Calculated properties

Calculations on Cd3Hg3Se5Te (P3m1) (-1.5% biaxial strain in the (10-10) plane, other dimensions held) with N12 yield an energy relative to the unstrained structure of 5.038 meV atom⁻¹ and a mean in-plane stress (negative in compression) of -1.642 GPa.

With r2SCAN, we obtain for beta-platinum dioxide (Pnnm) ([001] axis strained uniaxially by -1.5%) an energy relative to the unstrained structure of 2.928 meV atom⁻¹ and a uniaxial stress σ (positive in tension) of -5.573 GPa.

Calculations on wurtzite gallium nitride (shear strain of +4.5% between the [0001] and [1-100] directions) with PET-OMat-S (machine-learned potential) yield an energy relative to the unstrained structure of 7.361 meV atom⁻¹ and a shearing stress of 4.330 GPa.

With SevenNet-0 (machine-learned potential), we obtain for VLaNaO4 (P4/nmm) ([001] axis strained uniaxially by -2.25%) (remark: not the ground state) an energy relative to the unstrained structure of 1.360 meV atom⁻¹ and a uniaxial stress σ (positive in tension) of -1.396 GPa.

Calculations on Au4Ti (I4/m) (+0.8% equibiaxial strain in (110)) with EAM (force field) yield an energy relative to the unstrained structure of 0.681 meV atom⁻¹ and a mean in-plane stress (negative in compression) of 0.766 GPa.

With BEEF-vdW, we obtain for Ga4In2PSb5 (P3m1) (+2.4% biaxial strain in the (11-20) plane) an energy relative to the unstrained structure of 9.240 meV atom⁻¹ and a mean in-plane stress (negative in compression) of 1.898 GPa.

Calculations on CsZnTlF4 (I4mm) (+3% uniaxial strain along [001], other dimensions held) with r²SCAN+SOC yield an energy relative to the unstrained structure of 1.970 meV atom⁻¹ and a uniaxial stress σ (positive in tension) of 1.071 GPa.

Calculations on BeGaAlTe4 (I-4) (+1.6% biaxial strain in the (001) plane) with PBEsol yield an energy relative to the unstrained structure of 2.544 meV atom⁻¹ and a mean in-plane stress (negative in compression) of 0.976 GPa.

With PET-OMat-S (machine-learned potential), we obtain for InTi2 (Cmcm) (-2.25% equibiaxial strain in (001)) an energy relative to the unstrained structure of 12.55 meV atom⁻¹ and a mean in-plane stress (negative in compression) of -5.115 GPa.

With PET-MAD-S 1.6 (machine-learned potential), we obtain for GeSi2 (I-4m2) (-2% equibiaxial strain in (001)) an energy relative to the unstrained structure of 7.567 meV atom⁻¹ and a mean in-plane stress (negative in compression) of -2.971 GPa.

Calculations on W5Ta (Cmmm) ([001] axis strained uniaxially by -1.2%) with EAM (force field) yield an energy relative to the unstrained structure of 2.720 meV atom⁻¹ and a uniaxial stress σ (positive in tension) of -4.457 GPa.

Calculations on RhPdCuAl (F-43m) (+3% biaxial strain in the (111) plane) with PET-OMAD-S (machine-learned potential) yield an energy relative to the unstrained structure of 24.19 meV atom⁻¹ and a mean in-plane stress (negative in compression) of 9.460 GPa.

Calculations on Bi2CoO6 (P-31m) (ε = +2.4% along [0001], all other strain components zero) with PBEsol yield an energy relative to the unstrained structure of 1.028 meV atom⁻¹.

Calculations on SnSiGe2 (Pmm2) (-0.8% uniaxial strain along [100]) with TPSS yield an energy relative to the unstrained structure of 0.309 meV atom⁻¹ and a uniaxial stress σ (positive in tension) of -0.608 GPa.

Calculations on ZrTiTe4 (P2/m) (-3% uniaxial strain along [001]) with LDA yield an energy relative to the unstrained structure of 6.352 meV atom⁻¹ and a uniaxial stress σ (positive in tension) of -2.452 GPa.

With r2SCAN, we obtain for ordered In0.2Ga0.8P0.8Sb0.2 (R3m) (shear strain of +2.25% between the [11-20] and [1-100] directions) an energy relative to the unstrained structure of 1.767 meV atom⁻¹ and a shearing stress of 1.098 GPa.